Computed values

When cyclo[C(CH2CH3)CH(O)CHCHCHCH](ads) on Ru(10-15) is calculated with rev-vdW-DF2, the shortest bond from adsorbate C to surface Ru is 2.15 Å, the shortest bond from adsorbate O to surface Ru is 2.12 Å, the longest C-C bond length within the adsorbate is 1.52 Å and the C-O bond length within the adsorbate is 1.45 Å.